Simulation summary

r2SCAN run on Ga-Zn-O in the amorphous phase (Ga:Zn at. ratio 1:5), O atom (bonded to 1 Ga and 2 Zn; 3.61 Å from the defect) at an O vacancy (charge 0; the missing O was bonded to 1 Ga and 3 Zn; nearest metals Ga at 1.4 Å, Zn at 1.7 Å, Zn at 2.0 Å, Zn at 2.3 Å and Zn at 3.4 Å) (remark: not checked against measurements; a learned potential made the glass; with the core hole its sign may differ) finished: O 1s binding energy shift without final-state effects, relative to the O average in the defect-free film = -0.13 eV, initial-state chemical shift of the O 1s XPS binding energy from the same atom's defect-free value = 0.05 eV
r2SCAN run on In-Ga-O in the amorphous phase (In:Ga at. ratio 1:2), O atom (bonded to 2 In and 1 Ga; 3.84 Å from the defect) at an O vacancy (charge 0; the missing O was bonded to 2 Ga; nearest metals Ga at 1.6 Å, Ga at 1.7 Å, Ga at 2.6 Å, In at 3.3 Å and In at 3.5 Å) (remark: not checked against measurements; a learned potential made the glass; with the core hole its sign may differ) finished: O 1s binding energy shift without final-state effects, relative to the O average in the defect-free film = -0.18 eV, initial-state chemical shift of the O 1s XPS binding energy from the same atom's defect-free value = -0.02 eV
r2SCAN run on In-Ga-Zn oxide (amorphous, 2:3:1 metal atomic ratio), O atom (bonded to 1 In and 2 Ga; 3.69 Å from the defect) at interstitial H (charge -1; as a hydroxyl; nearest metals Ga at 2.1 Å, Ga at 2.3 Å, In at 2.4 Å, Zn at 2.7 Å and Zn at 3.2 Å) (remark: not checked against measurements; a learned potential made the glass; the structure isn't a minimum in HSE06; metals trap two of the electrons, and in HSE06 such forms are almost never as stable as charge +1; without the cell's charged background, about 0.2 eV higher per unit of positive charge; with the core hole its sign may differ) finished: O 1s binding energy shift without final-state effects, relative to the O average in the defect-free film = 0.12 eV, initial-state chemical shift of the O 1s XPS binding energy from the same atom's defect-free value = 0.01 eV
r2SCAN run on In-Zn-O in the amorphous phase (In:Zn at. ratio 5:1), O atom (bonded to 4 In; 3.02 Å from the defect) at interstitial H (charge -1; as a hydroxyl; nearest metals Zn at 2.4 Å, In at 2.6 Å, In at 2.6 Å, In at 2.7 Å and In at 2.9 Å) (remark: not checked against measurements; a learned potential made the glass; metals trap two of the electrons, and in HSE06 such forms are almost never as stable as charge +1; includes a lasting rearrangement of the glass; without the cell's charged background, about 0.2 eV higher per unit of positive charge; with the core hole its sign may differ) finished: O 1s binding energy shift without final-state effects, relative to the O average in the defect-free film = 0.11 eV, initial-state chemical shift of the O 1s XPS binding energy from the same atom's defect-free value = 0.14 eV
r2SCAN run on In-Ga-Zn oxide (amorphous, 1:1:4 metal atomic ratio), O atom (bonded to 1 In and 3 Zn; 3.44 Å from the defect) at an O vacancy (charge 0; the missing O was bonded to 4 Zn; nearest metals Zn at 1.6 Å, Zn at 1.9 Å, Zn at 1.9 Å, Zn at 3.0 Å and In at 3.6 Å) (remark: not checked against measurements; a learned potential made the glass; with the core hole its sign may differ) finished: O 1s binding energy shift without final-state effects, relative to the O average in the defect-free film = -0.12 eV, initial-state chemical shift of the O 1s XPS binding energy from the same atom's defect-free value = -0.26 eV
r2SCAN run on In-Zn-O in the amorphous phase (In:Zn at. ratio 2:1), O atom (bonded to 3 In and 1 Zn; 3.10 Å from the defect) at an O vacancy (charge 0; the missing O was bonded to 2 In and 1 Zn; nearest metals In at 1.5 Å, In at 1.9 Å, Zn at 2.1 Å, Zn at 3.6 Å and In at 3.6 Å) (remark: not checked against measurements; a learned potential made the glass; includes a lasting rearrangement of the glass; with the core hole its sign may differ) finished: O 1s binding energy shift without final-state effects, relative to the O average in the defect-free film = -0.04 eV, initial-state chemical shift of the O 1s XPS binding energy from the same atom's defect-free value = -0.19 eV
r2SCAN run on In-Zn-O in the amorphous phase (In:Zn at. ratio 1:3), O atom (neighbours Zn at 1.95 Å (which has 4 O), In at 2.09 Å (5 O), In at 2.16 Å (6 O), In at 2.32 Å (6 O)), non-defective cell, melt-quench realization 7 (remark: not checked against measurements; a learned potential made the glass) finished: O 1s binding energy shift without final-state effects, relative to the O average in the defect-free film = 0.22 eV
r2SCAN run on In-Ga-Zn oxide (amorphous, 2:1:2 metal atomic ratio), O atom (bonded to 2 In and 1 Zn; 3.34 Å from the defect) at an O vacancy (charge +2; the missing O was bonded to 3 In; nearest metals In at 2.3 Å, In at 2.4 Å, In at 2.5 Å, Zn at 3.2 Å and In at 3.4 Å) (remark: not checked against measurements; a learned potential made the glass; includes a lasting rearrangement of the glass; without the cell's charged background, about 0.2 eV higher per unit of positive charge; with the core hole its sign may differ) finished: O 1s binding energy shift without final-state effects, relative to the O average in the defect-free film = -0.15 eV, initial-state chemical shift of the O 1s XPS binding energy from the same atom's defect-free value = 0.32 eV
r2SCAN run on Ga-Zn-O in the amorphous phase (Ga:Zn at. ratio 1:2), O atom (bonded to 1 Ga and 3 Zn; to 1 Ga and 2 Zn without the defect; 3.33 Å from the defect) at an O vacancy holding one H (charge -1; as H on metal; the missing O was bonded to 1 Ga and 2 Zn; nearest metals Zn at 1.5 Å, Ga at 1.6 Å, Zn at 1.9 Å, Ga at 3.2 Å and Zn at 3.2 Å) (remark: not checked against measurements; a learned potential made the glass; metals trap two of the electrons, and in HSE06 such forms are almost never as stable as charge +1; without the cell's charged background, about 0.2 eV higher per unit of positive charge; with the core hole its sign may differ) finished: O 1s binding energy shift without final-state effects, relative to the O average in the defect-free film = -0.10 eV, initial-state chemical shift of the O 1s XPS binding energy from the same atom's defect-free value = -0.31 eV
r2SCAN run on In-Ga-Zn oxide (amorphous, 3:2:1 metal atomic ratio), O atom (bonded to 3 Ga; to 1 In and 2 Ga without the defect; 1.60 Å from the defect) at interstitial H (charge -1; as a hydroxyl; nearest metals Ga at 2.4 Å, In at 2.7 Å, Ga at 2.8 Å, Ga at 3.0 Å and Ga at 3.0 Å) (remark: not checked against measurements; a learned potential made the glass; metals trap two of the electrons, and in HSE06 such forms are almost never as stable as charge +1; without the cell's charged background, about 0.2 eV higher per unit of positive charge; with the core hole its sign may differ) finished: O 1s binding energy shift without final-state effects, relative to the O average in the defect-free film = -0.07 eV, initial-state chemical shift of the O 1s XPS binding energy from the same atom's defect-free value = -0.03 eV
r2SCAN run on Ga-Zn-O in the amorphous phase (Ga:Zn at. ratio 2:1), O atom (bonded to 3 Ga; 2.84 Å from the defect) at an O vacancy holding one H (charge -1; as H on metal; the missing O was bonded to 2 Ga and 1 Zn; nearest metals Zn at 1.8 Å, Ga at 1.8 Å, Ga at 2.4 Å, Ga at 3.0 Å and Ga at 3.2 Å) (remark: not checked against measurements; a learned potential made the glass; it may ionize in a larger cell; metals trap two of the electrons; without the cell's charged background, about 0.2 eV higher per unit of positive charge; with the core hole its sign may differ) finished: O 1s binding energy shift without final-state effects, relative to the O average in the defect-free film = -0.03 eV, initial-state chemical shift of the O 1s XPS binding energy from the same atom's defect-free value = -0.46 eV
r2SCAN run on Ga-Zn-O in the amorphous phase (Ga:Zn at. ratio 1:1), O atom (bonded to 1 Ga and 2 Zn; to 2 Ga and 1 Zn without the defect; 3.28 Å from the defect) at an O vacancy holding two H (charge 0; as two H on metals; the missing O was bonded to 2 Ga and 1 Zn; nearest metals Ga at 1.8 Å, Zn at 2.0 Å, Zn at 3.0 Å, Zn at 3.1 Å and Ga at 3.2 Å) (remark: not checked against measurements; a learned potential made the glass; includes a lasting rearrangement of the glass; with the core hole its sign may differ) finished: O 1s binding energy shift without final-state effects, relative to the O average in the defect-free film = -0.24 eV, initial-state chemical shift of the O 1s XPS binding energy from the same atom's defect-free value = -0.78 eV